Computed values

When C9H11IO3 [P-1] is calculated with r2SCAN+rVV10, the electron occupation of the 5p subshell per iodine atom is 5.0 and the occupied I 5p band centre relative to the VBM is -1.01 eV. When Hf3RhO (hafnium rhodium oxide) [Cmcm] is calculated with DFT-r2SCAN, the volume is 16 Å³/atom. We ran DFT-r2SCAN on Nb2VPt [P42/mmc] and found that its average QTAIM atomic volume of Nb is 14.9 Å^3, its average QTAIM atomic volume of V is 12.3 Å^3 and its average QTAIM atomic volume of Pt is 23.6 Å^3. When SrIrF6 (strontium iridium fluoride) [P-1] is calculated with DFT-r2SCAN, the 11 component of the elastic stiffness tensor in Voigt notation is 93.7 GPa, the 12 component of the elastic stiffness tensor in Voigt notation is 36.4 GPa, the 13 component of the elastic stiffness tensor in Voigt notation is 37.1 GPa, the 22 component of the elastic stiffness tensor in Voigt notation is 78.4 GPa, the 23 component of the elastic stiffness tensor in Voigt notation is 38.2 GPa and the 33 component of the elastic stiffness tensor in Voigt notation is 83.9 GPa. We ran r2SCAN+rVV10 on Ca3BiTe4 (calcium bismuth telluride) [I4/mmm] and found that its principal EFG component Vzz at the Bi site is 96.9 ×10²¹ V/m², its ηQ(Bi) is 0.00, its absolute value of the nuclear quadrupole coupling constant of bismuth is 989 MHz and its highest-frequency Bi NQR line is 165 MHz. When Rb2CuTaSe4 (rubidium copper tantalum selenide) [Fddd] is calculated with r2SCAN+rVV10, the VB1–VB2 splitting is 0.00 eV. When Na5GaGe2 (sodium gallium germanide) [P21/m] is calculated with r2SCAN shifted to the HSE06 gap, the static refractive index n(0) is 3.63, the electronic part of the relative permittivity (εel) is 13.1, the index of refraction at 589 nm is 3.24, the Δn(λ → ∞) is 1.315, the Δn at 589 nm is 1.020 and the direct optical absorption onset E_onset at 1 μm⁻¹ is 1.02 eV. When KLiSnF4 (potassium lithium tin fluoride) [P21/m] is calculated with DFT-r2SCAN, the heat of formation is -2.8 eV per atom. We ran DFT-r2SCAN on intermetallic Mo2Zn9Al3 [P-3m1] and found that its minimum Mo–Al interatomic distance is 2.62 Å and its shortest Zn–Zn bond length is 2.62 Å. When Ni2CrSe6 (nickel chromium selenide) [C2/m] is calculated with r2SCAN+rVV10, the average QTAIM charge of Ni is 0.49 e, the average QTAIM charge of Cr is 1.21 e and the average QTAIM charge of Se is -0.37 e. When Sr3GdSb3 (strontium gadolinium antimonide) [Cc] is calculated with r2SCAN+rVV10, the separation of the two highest valence bands in the VBM spin channel is 0.01 eV. We ran r2SCAN+U on CuV5O12 [C2] and found that its electron occupation of the 3d subshell per copper atom is 9.5, its occupied Cu 3d band centre relative to the VBM is -1.08 eV, its electron occupation of the 3d subshell per vanadium atom is 2.9, its occupied V 3d band centre relative to the VBM is -5.09 eV, its electron occupation of the 2p subshell per oxygen atom is 4.8 and its occupied O 2p band centre relative to the VBM is -4.76 eV. When Y2Pd2Ga3 [C2/m] is calculated with DFT-r2SCAN, the bare Drude plasma energy is 4.04 eV, the lowest unscreened intraband plasma energy over electric-field directions is 3.35 eV, the energy of the lowest plasmon mode is 13.75 eV, the localized surface plasmon resonance quality factor −ε1/ε2 at 633 nm is 0.41, the absorptance averaged over the solar spectrum in the opaque limit is 38 % and the light transmittance τv of a 10 nm layer is 31 %. When CaGe3 (calcium germanide) [I4/mmm] is calculated with DFT-r2SCAN, the 11 component of the elastic stiffness tensor in Voigt notation is 114 GPa, the 12 component of the elastic stiffness tensor in Voigt notation is 23.6 GPa, the 13 component of the elastic stiffness tensor in Voigt notation is 30.2 GPa, the 33 component of the elastic stiffness tensor in Voigt notation is 97.4 GPa, the 44 component of the elastic stiffness tensor in Voigt notation is 27.6 GPa and the 66 component of the elastic stiffness tensor in Voigt notation is 34.0 GPa. We ran r2SCAN+U on CuNiPtO4 [Imma] and found that its Js is 0.15 T and its spin polarisation at the Fermi level is 100 %. When Y3FeAl3Sn2 [P-62m] is calculated with DFT-r2SCAN, the principal EFG component Vzz at the Y site is -1.44 ×10²¹ V/m², the ηQ(Y) is 0.95, the principal EFG component Vzz at the Fe site is -1.96 ×10²¹ V/m², the ηQ(Fe) is 0.00, the principal EFG component Vzz at the Al site is -2.52 ×10²¹ V/m² and the ηQ(Al) is 0.14.